DFT results

formula & symmetry & functional & result \\
\hline
La2Mo2C3 & C2/m & r²SCAN & density of states at the Fermi level 0.32 per eV per atom \\
Ga5In2Mg4 & P2/m, no. 10 & r²SCAN & absorption cross section per particle volume (C_abs/V) for a small sphere immersed in water, 400 to 700 nm 8.0 μm²/μm³; absorption cross section per particle volume (C_abs/V) for a small sphere immersed in water, 700 to 1350 nm 1.1 μm²/μm³ \\